DFT results

GaIr4Si3Sr2 (space group P-4m2) | r2SCAN | Sr 4d partial density of states at the Fermi level per eV per Sr atom: 0.32 | Ir 5d partial density of states at the Fermi level per eV per Ir atom: 0.34 | Ga 4s partial density of states at the Fermi level per eV per Ga atom: 0.062 | Ga 4p partial density of states at the Fermi level per eV per Ga atom: 0.34 | Si 3p partial density of states at the Fermi level per eV per Si atom: 0.28
MgCo4Sn6 (space group I-42m) | r2SCAN | volume per atom: 18.4 Å^3/atom